First-principles data

compound & symmetry & system & method & remark & result \\
\hline
AlH(CH₃)₂(ads) → Al(CH₃)₂(ads) + H(ads) on Al-terminated RuAl(100) at an EtCp precoverage of 2.5 nm⁻² & - & 1.61 nm² cell & harmonic transition-state theory on RPBE//rev-vdW-DF2 & the layer rearranges into a higher form than its reference, and a lower one may exist; an adsorbed state may be short-lived; the search may have missed a lower arrangement of the layer & log10 of the reverse rate constant in s⁻¹ at 300 °C, per site at unit coverages 12.5 \\
gaseous Ta(NMe2)5 & - & name: pentakis(dimethylamido)tantalum (PDMAT) & G0W0@ωB97X-D3(BJ)//ωB97X-D3(BJ) & not checked against measurements & binding energy of the occupied level numbered 7 from the HOMO, degenerate sets counted once 12.1 eV; binding energy of the occupied level numbered 8 from the HOMO, degenerate sets counted once 12.4 eV; binding energy of the occupied level numbered 9 from the HOMO, degenerate sets counted once 12.9 eV; binding energy of the occupied level numbered 10 from the HOMO, degenerate sets counted once 13.2 eV; binding energy of the occupied level numbered 11 from the HOMO, degenerate sets counted once 13.6 eV; binding energy of the occupied level numbered 12 from the HOMO, degenerate sets counted once 14.3 eV \\
beta-Ga2O3 & C2/m & Ca on Ga's site next to interstitial Li, in its lowest form at each charge & r²SCAN & not checked against measurements & lowest eigenvalue of the elastic dipole tensor in charge state 0 (positive for lattice expansion) 12.4 eV; P2 (q = 0), elastic dipole tensor eigenvalue with P1 ≤ P2 ≤ P3 (positive for expansion) 21.4 eV; P1 in the 0 charge state (elastic dipole principal values ordered P1 ≥ P2 ≥ P3, positive for dilatation of the crystal) 26.0 eV \\
Ca atom dissolved interstitially in amorphous Zr₂Al₂O₇ & - & charge +2, mean over cells & DD-PBE0 on r2SCAN geometries & not checked against measurements; a learned potential made the glass; a lower path may be missing & migration barrier over 10 Å from the lowest-energy site 4.29 eV \\
4H-silicon carbide & P6₃mc & (Vac_{Si}–S_{C}) defect complex, 4H polytype, charge -2, on the Si site with 4 C at 1.88 to 1.89 Å and the C site with 4 Si at 1.88 to 1.90 Å, atom: Si with 3 C at 1.84 to 1.87 Å and 1 S at 2.19 Å, 2.2 Å from the defect & PBEsol ΔSCF on r2SCAN geometries & such values missed their lab check; the frozen core may make Si's shifts 10 to 20% too large & Si 2p core-level shift relative to the same site in the perfect crystal -0.39 eV; Si 2p core-level binding energy shift relative to the average over Si sites in the perfect crystal -0.37 eV \\
antipolar o-Hf₀.₅Zr₀.₅O₂ (Pbca) with 18.8% Cr cation substitution compensated by 4.69% vacancies on the O sublattice & - & stress-free, one quasi-random Hf13Zr13Cr6O61 cell & HSE06 on r2SCAN+rVV10 geometries & not checked against measurements & total energy difference with respect to the polar Pca2_1 polymorph 24.0 meV per formula unit \\
monoclinic zirconium dioxide & P2₁/c & (Y_{Zr}–Mg_{Zr}) defect complex, in its lowest form at each charge & DD-r2SCAN & the supercell may bias an open shell's anisotropy; not checked against measurements & lowest eigenvalue of the elastic dipole tensor in charge state 0 (positive for lattice expansion) 2.1 eV; P2 (q = 0), elastic dipole tensor eigenvalue with P1 ≤ P2 ≤ P3 (positive for expansion) 7.0 eV; P1 in the 0 charge state (elastic dipole principal values ordered P1 ≥ P2 ≥ P3, positive for dilatation of the crystal) 13.6 eV \\
perovskite BaTiO3 with 1 Mg for Ti and 1 W for Ti in 8 formula units & - & lowest arrangement found, stress-free, space group Cm, pseudocubic axes a ≤ b ≤ c & GGA-PBEsol & not checked against measurements & unit cell parameter a 3.995 Å; lattice parameter b 3.995 Å; cell length c 4.026 Å; volume per formula unit 64.25 Å³; average bond angle at anions shared by neighboring octahedra 174.4 °; maximum absolute deviation of the lattice angles α, β, γ from 90° 0.1 ° \\
tausonite (STO) & - & C_{O} & r2SCAN with HSE06 band edges & a charge may not be stable; a further charge may be stable & q_max (stable charge states) 6 e \\
reaction Hf(MeCp)2(NH3)* → Hf(MeCp)(NH3)* + (MeCp)* on Hf/N-terminated HfN(100) & - & - & RPBE//rev-vdW-DF2 & the top lies below the separated reactants or products & intrinsic activation energy of the surface step, from the adsorbed reactant -0.12 eV \\
(101) surface of α-cristobalite SiO₂ with 4.9 Q³ silanols/nm² & - & band of the O-H stretch of hydrogen-bonded OH bonded to Ge (one mode per cell) at the reacting site after the step Ge-O-H* + HfCl4 → Ge-O-HfCl3* + HCl (earlier: GeCl4 binds at O-H and loses Cl as HCl, then H2O replaces the grafted group's Cl with OH, releasing HCl (three times)), 1.6 nm² cell & GGA-PBEsol & not checked against measurements; the product may have lower forms & infrared band strength per cell for out-of-plane polarisation 10 km/mol \\
amorphous In-Ga-Zn oxide (In:Ga:Zn = 10:1:1) & - & H atom (neighbours In at 1.74 Å (which has 4 O), In at 1.96 Å (6 O); nearest O at 2.51 and 2.53 Å) at interstitial H (charge -1; as H on metal; nearest metals In at 1.7 Å, In at 2.0 Å, In at 3.1 Å, In at 3.5 Å and Ga at 3.7 Å) & r²SCAN & such values missed their lab check, which had only other elements; a learned potential made the glass; usually not the lowest form at this charge & C_Q(²H) 0.085 MHz; asymmetry parameter η of the electric field gradient tensor 0.11 \\
gaseous Ga(CH2Ph)Cl2 & - & name: (benzyl)dichlorogallium & G0W0@ωB97X-D3(BJ)//ωB97X-D3(BJ) & not checked against measurements & binding energy of the occupied level numbered 14 from the HOMO, degenerate sets counted once 15.8 eV; binding energy of the occupied level numbered 15 from the HOMO, degenerate sets counted once 17.3 eV; binding energy of the occupied level numbered 16 from the HOMO, degenerate sets counted once 19.3 eV; binding energy of the occupied level numbered 17 from the HOMO, degenerate sets counted once 20.0 eV; binding energy of the occupied level numbered 18 from the HOMO, degenerate sets counted once 22.1 eV; binding energy of the occupied level numbered 19 from the HOMO, degenerate sets counted once 23.8 eV \\
HfO2 & Pca21 & Al on Hf's site next to interstitial H, charge -1, spin 1/2, about C1 symmetry, nucleus: Hf with 7 O at 2.05 to 2.44 Å, with the most spin & r2SCAN on HSE06 geometries & hardly checked against measurements for such a metal; this charge is never the stable one; the electron may be partly the host's own; the orbital term is left out, and may be large; the isotropic part lacks core polarization & isotropic hyperfine coupling constant of ¹⁷⁷Hf -7.65 MHz; dipolar ¹⁷⁷Hf hyperfine coupling constant T (A∥ = a_iso + 2T) 4.86 MHz \\
vacancy-compensated Gd-doped ZrO₂ (monoclinic, P21/c) with 12.5% Gd on cation sites and 3.12% vacancies on O sites & - & clamped to the polar phase's (001) plane at 0% biaxial strain, in its own lowest orientation, one quasi-random Zr28Gd4O62 cell & HSE06 on r2SCAN+rVV10 geometries & not checked against measurements; a more distorted form of the stress-free polar phase is lower & energy referenced to the polar Pca21 film -39.5 meV per formula unit \\
zinc oxide & - & (Vac_{Zn}–Ga_{Zn}) defect complex, in its lowest form at each charge & HSE & not checked against measurements & lowest principal value of the force dipole tensor at defect charge q = +1, Fermi level at the top of the valence band (positive when it dilates the crystal) 3.8 eV; middle eigenvalue of the elastic dipole tensor, charge state +1, EF at the valence band maximum (positive for lattice expansion) 4.9 eV; largest elastic dipole eigenvalue at charge +1, Fermi energy at the valence-band maximum (positive if the lattice expands) 4.9 eV \\
TS1 of aqueous Si–N scission by HF₂⁻ with NH₄⁺ in the SiN cluster model Si(OH)₂F–NHSiH₃ & - & 3 further explicit waters, etchant at 1 mol/L, its parts already together, associative path; at this point: Si-F forms & B3LYP-D4/C-PCM & - & Si(central)–N(leaving) bond length 1.708 Å; imaginary frequency magnitude 144 cm-1; length of the forming Si–F bond 2.235 Å; attack angle relative to the bond to the leaving group 80 ° \\
clean Ge(100)-p(2×2) with buckled dimers & - & surface Ge atom (bonded to 3 Ge, and to C of the adsorbate; 0.5 Å below the adsorbate-free surface's top heavy atom) beside intact adsorbed RuCp2, coverage 0.78 per nm² & HSE06 ΔSCF on r2SCAN+rVV10 geometries & its lab check passed, but had no case like this; partly dissociated, with a bond stretched by over 18%; a 3p hole stands in for the 3d one & binding energy Eb of the germanium 3d5/2 level with respect to the vacuum level of the surface without adsorbates (calibrated to one measured line) 33.78 eV; Ge 3d5/2 core-level shift with respect to the substrate line -0.04 eV \\
(111) face of bare silver & - & ordered monolayer of the thiol C7H8S (R-SH → RS* + ½ H2, R = benzyl), 3.47 molecules per nm², 1 per cell & BEEF-vdW on rev-vdW-DF2 geometries & not checked against measurements & substrate workfunction (WF) before SAM deposition 4.68 eV \\
otherwise clean GaAs(001)-c(4×4)β & - & reaction C(CH3)3* → H* + CH2C(CH3)2(g) (β-hydride elimination; the group's β H atom goes to a surface As atom that is two bonds from its site) at the two atoms of one dimer (As-C(CH3)3 and bare As), the dimer is the middle one of its block, 1.28 nm² cell & rev-vdW-DF2//r2SCAN+rVV10 & not checked against measurements; other bonds change too & overall reaction energy, products separated 1.25 eV; reaction energy with products still adsorbed 0.92 eV; energy of desorption of the gaseous product 0.32 eV \\
Mg-Si co-doped wurtzite AlN with 16.7% Mg and 16.7% Si on the cation sites & - & (0001) film at -2% biaxial strain, one quasi-random Al32Mg8Si8N48 cell, uniform polarization reversal through the layered hexagonal structure & GGA-PBEsol & not checked against measurements & polarization reversal barrier 541.0 meV per formula unit; reaction energy of polarization switching, E_final − E_initial, without dopant rearrangement 0.6 meV per formula unit; c-axis spontaneous polarization, half the polarization change on switching 143.3 μC/cm² \\
amorphous indium zinc oxide with an atomic In:Zn ratio of 2:1 & - & In atom (with a share of the trapped electrons; neighbours O at 2.08, 2.41, 2.41 and 2.45 Å; nearest metal In at 3.04 Å; 1.54 Å from the defect) at an O vacancy with one H 2.7 Å away (charge -1; as H on metal; the missing O was bonded to 3 In and 1 Zn; the metals nearest to the vacant site are In at 1.5 Å, In at 2.1 Å, Zn at 2.2 Å, In at 2.4 Å and In at 3.7 Å) & LAK on r2SCAN geometries & such values missed their lab check, which had only other elements; a learned potential made the glass; it may ionize in a larger cell; metals trap two of the electrons, and in HSE06 such forms are almost never as stable as charge +1 & ¹¹⁵In NQCC (C_Q) -438 MHz; asymmetry parameter η of the electric field gradient tensor 0.09 \\
bare diamond(100), with symmetric dimers (2×1) & - & Si atom (in C4H12NSi; bonded to N and 2 C, and to C of the surface) of reacted SiMe3(NMe2) (split into C4H12NSi (on C) and CH3 (on C)), coverage 0.99 per nm² & r2SCAN ΔSCF on r2SCAN+rVV10 geometries & its lab check passed, but had no case like this; other products may be lower & binding energy Eb of the silicon 2p3/2 level with respect to the vacuum level of the surface without adsorbates (calibrated to one measured line) 106.39 eV \\
a Ga vacancy with added H near the interface of Al2O3 on GaN(0001) & - & 3.4 Å into the GaN from interface 1, the Ga face, (0001), of GaN against Al2O3 & r²SCAN & one site in one model; a metastable level in HSE06; the same calculation in HSE06 missed its lab check & thermodynamic charge transition level ε(+1/0) referenced to the GaN valence band maximum 0.25 eV; thermodynamic charge transition level ε(0/-1) referenced to the GaN valence band maximum 0.87 eV \\
MoS₂ monolayer in which one upper S atom in 16 is vacant & - & etch step SF4(g) → F (on 3 Mo) + SF3 (near the surface, with no covalent bond to it) (SF4 breaking its S-F bond), 1.40 nm² cell & rev-vdW-DF2//r2SCAN+rVV10 & not checked against measurements; the path was followed in a higher electronic state & activation energy from the adsorbed state 0.61 eV; energy of the transition state with respect to the infinitely separated reactants 0.31 eV; activation energy of the reverse reaction 1.04 eV; overall Ea (max. rise from any state to a later state) 0.61 eV \\
Ho-doped polar orthorhombic HfO₂ (Pca2₁) with Ho on 6.25% of cation sites and charge-compensating vacancies on 1.56% of O sites & - & stress-free, one quasi-random Hf30Ho2O63 cell, lowest unconstrained path found for polarization reversal in 32 formula units & r2SCAN+rVV10 & not checked against measurements & polarization reversal barrier 50.9 meV per formula unit \\
amorphous In-Ga-Zn oxide (In:Ga:Zn = 1:3:6) & - & O atom (bonded to 2 Ga and 1 Zn; to 2 Ga and 2 Zn without the defect; 2.72 Å from the defect) at an O vacancy (charge +2; the missing O was bonded to 2 Ga and 2 Zn; nearest metals Zn at 2.1 Å, Ga at 2.5 Å, Zn at 2.5 Å, Ga at 3.3 Å and Ga at 3.3 Å) & LAK on r2SCAN geometries & such values missed their lab check; a learned potential made the glass; includes a lasting rearrangement of the glass & C_Q (e²qQ/h) of ¹⁷O -3.88 MHz \\
wurtzite GaN & P63mc & Fe on Ga's site next to interstitial N, charge 0, spin 2, about Cs symmetry, nucleus: Ga with 4 N at 1.86 to 1.92 Å, 3.49 Å from the atom with the most spin & HSE & - & ⁶⁹Ga quadrupole coupling constant 28.5 MHz; ηQ 0.33; spin density integrated over the atom's Voronoi cell -0.008 electrons; s-projected spin magnetization within the atom's PAW sphere -0.005 electrons; p-projected spin magnetization within the atom's PAW sphere -0.018 electrons; atomic d spin population ρd (PAW sphere) 0.002 electrons \\
single InSe sheet on a polar monolayer Ga₂Te₃ substrate of the α-In₂Se₃ structure type & - & 1×1 on 1×1 cells, the polar layer strained to fit, the polar layer's dipole towards InSe, which lies on its fourfold side & rev-vdW-DF2 & not checked against measurements; rough, as the gap is nearly or fully closed; sensitive to the choice of valence shells & interlayer cohesive energy 16.79 meV Å⁻²; interlayer gap Δz between the interfacial atomic planes 3.170 Å \\
β-Si3N4(10-10) with 4.5 NH2 and 4.5 NH per nm², after replacing 3.0 NH2 per nm² by Br & - & reaction NH2(surface) + HBr(g) → Br(surface) + NH3(g), 1.32 nm² cell & rev-vdW-DF2//r2SCAN+rVV10 & not checked against measurements & mean ΔE_rxn from zero up to this coverage -0.07 eV; average ΔE of reaction over the coverage range from 1.5 per nm² to the present coverage 0.02 eV \\
elementary step CH₃Br* → CH₃* + Br* on the Si-terminated (210) surface of HfSi (cell with b < c < a) & - & - & r2SCAN+rVV10//rev-vdW-DF2 & the same calculation in rev-vdW-DF2 missed its lab check & intrinsic activation energy of the surface step, from the adsorbed reactant 0.73 eV; TS energy vs. gas-phase reactant -0.20 eV \\
oxygen vacancy near the a-ZrO₂/a-Al₂O₃ interface & - & 2.0 Å into the amorphous ZrO2 from interface 1, at a site bonded to 3 Zr & HSE & one site in one model; the glass itself may hold the carrier; a lower electronic state wasn't relaxed; not converged with the cell's size; this method missed its lab check & ε_vert(-2→-1) − E_VBM(a-ZrO₂) 4.11 eV; Franck-Condon relaxation energy in charge state -1 after the vertical transition from -2 0.75 eV; ΔQ between the relaxed geometries of charge states -1 and -2 3.8 amu^½ Å \\